NaInS$_2$ (space group R$\bar{3}$m, No. 166), free carriers (electrons)
functional: HSE06+SOC
S at carrier concentration 1e+18 cm⁻³ and T = 300 K: -478 μV/K
S at carrier concentration 1e+19 cm⁻³ and T = 300 K: -284 μV/K
S at carrier concentration 1e+20 cm⁻³ and T = 300 K: -113 μV/K
S at carrier concentration 1e+21 cm⁻³ and T = 300 K: -31 μV/K

Al2S3 (space group Cc), at 300 K
functional: r²SCAN
cubic anharmonic force as a percentage of the harmonic force at classical thermal displacements: 17
four-phonon percentage of the total scattering rate of heat-carrying phonons: 12
percentage of κ$_{lat}$ carried by phonon coherences: 1

C-type iron(III) metaphosphate
functional: r²SCAN+U
E$_f$: -2.30 eV atom⁻¹

TeSe$_2$ (space group P2$_1$, No. 4)
functional: r²SCAN and r²SCAN+rVV10
remark: signs depend on the cell's orientation
electrooptic constant r$_{43}$: -4.01 pm/V
electrooptic constant r$_{63}$: 1.14 pm/V

Ag$_2$FeSnSe$_4$ (space group Pmn2$_1$, No. 31), at 300 K
functional: r²SCAN+rVV10
upper cut-off frequency enclosing 50% of the integrated spectral thermal conductivity κ(ω): 22 cm-1
upper cut-off frequency enclosing 90% of the integrated spectral thermal conductivity κ(ω): 78 cm-1

K$_3$Nb$_3$O$_6$(BO$_3$)$_2$ (space group P31m, No. 157)
functional: r²SCAN
Fröhlich polaron constant α of conduction electrons: 2.39
electron polaron binding energy: 203 meV
polaronic electron mass: 1.2 m_e
average LO phonon energy: 82 meV

tetradymite (Bi$_2$Te$_2$S) (space group R$\bar{3}$m, No. 166), free holes
functional: r²SCAN+SOC
remark: The undoped crystal's own electrons and holes change the coefficient by 10 μV/K or more up to 10¹⁸ per cm³ at 300 K, up to 10¹⁹ at 600 K and up to 10²⁰ at 900 K, and the second set's often at heavier doping and lower temperature too. Those values, of which some even have their sign reversed, hang on the gap, and on giving electrons and holes the same relaxation time. r2SCAN usually makes a gap too narrow. HSE06 gives these bands a gap of 0.18 eV
peak τ-scaled power factor σS²/τ at 300 K: 12 ×10¹⁰ W/(m K² s)
peak τ-scaled power factor σS²/τ at 600 K: 34 ×10¹⁰ W/(m K² s)
peak τ-scaled power factor σS²/τ at 900 K: 65 ×10¹⁰ W/(m K² s)

Zr$_4$O$_5$N$_2$ (space group I4cm, No. 108)
functional: r²SCAN
volume: 11.9 Å³ per atom

CuZnNiF$_6$ (space group P4$_2$nm, No. 102)
functional: HSE
electronic dielectric constant: 2.44
refractive index (RI): 1.56
birefringence: 0.013
sub-bandgap reflectance: 0.048
electronic polarisability: 7.82 Å³ per formula unit

YIn(PO4)2 (space group I-4m2), at 300 K
functional: r²SCAN
lattice thermal conductivity κ$_L$ of an individual 100 nm crystallite along the a axis: 4.7 W m-1 K-1
b-axis κ$_{ph}$ within one 100 nm crystallite: 4.7 W m-1 K-1
κ$_L$ ∥ c (within one 100 nm grain): 6.0 W m-1 K-1

Mg$_{30}$NiVO$_{32}$ (space group P4/mmm, No. 123), at 600 K
functional: r²SCAN+U
upper cut-off frequency enclosing 50% of the integrated spectral thermal conductivity κ(ω): 74 cm-1
upper cut-off frequency enclosing 90% of the integrated spectral thermal conductivity κ(ω): 330 cm-1

K$_2$ThSeS$_2$ (space group C2/m, No. 12), at 300 K
functional: r²SCAN+rVV10
a-axis phonon thermal conductivity κ$_{ph}$: 2.0 W m-1 K-1
κ$_L$ along b: 1.7 W m-1 K-1
lattice part of the thermal conductivity along c: 1.2 W m-1 K-1